Calculated properties

At the DFT (LDA) level, a neutral Ga vacancy in B2 NiGa (Pm-3m) (32-atom cell, Ga-rich) (remark: doubtful: it includes the strain energy of another functional's geometry) shows a defect formation energy of 1.84 eV.
According to PBE+D3(BJ), chalcopyrite lithium indium ditelluride has a volume of 32.0 Å³ per atom.
At the r2SCAN+rVV10 level, hafnium titanate(100) surface (I-4m2) (7.8 Å thick film) shows an ionization potential of 7.15 eV.
According to DFT (r2SCAN), the (10-10) surface of anti-CdI2-type Ti2O (P-3m1) (12.9 Å film) has a density of states within about 0.2 eV of the Fermi level of 0.989 states/eV per atom.